Calculated properties

formula	system	functional	remark	result
amorphous Al2O3 with 7.2 F per nm²	surface F atom (bonded to Al; 0.5 Å below the surface's top heavy atom; one of 2 alike)	HSE06 ΔSCF on r²SCAN+rVV10 geometries	its lab check passed, but had no case like this; one small patch, and a learned potential made the glass; the surface is metastable, as it has a lower form	core-level F 1s binding energy (from the vacuum level, calibrated to one measured line) 690.48 eV
fluorinated monoclinic HfO2(-111), with 18.3 F per nm²	surface F atom (bonded to 2 Hf; 0.4 Å below the adsorbate-free surface's top heavy atom; one of 2 alike) beside intact adsorbed aniline, coverage 0.76 per nm²	HSE06 ΔSCF on r²SCAN+rVV10 geometries	its lab check passed, but had no case like this; the surface is metastable, as it has a lower form; a bond of the surface opens	core-level F 1s binding energy (from the vacuum level of the adsorbate-free surface, calibrated to one measured line) 692.16 eV
(101) face of alpha-cristobalite (SiO₂) bearing 4.9 silicon-bonded CH₃ groups per square nanometer	F atom (bonded to Si of the surface) of reacted WF6 (split into CH3F5W (with CH3 from the slab, with no bond to the surface) and F (on Si)), coverage 0.61 × 10¹⁴ cm⁻²	HSE06 ΔSCF on r²SCAN+rVV10 geometries	its lab check passed, but had no case like this; other products may be lower	core-level F 1s binding energy (from the vacuum level of the adsorbate-free surface, calibrated to one measured line) 691.66 eV
bare RuAl(110)	F atom (bonded to Ta, and to Ru of the surface; one of 2 alike) of intact adsorbed TaF5, coverage 1.00 per nm²	r²SCAN ΔSCF on r²SCAN+rVV10 geometries	its lab check passed, but had no case like this	core-level F 1s binding energy (from the Fermi level, calibrated to one measured line) 684.34 eV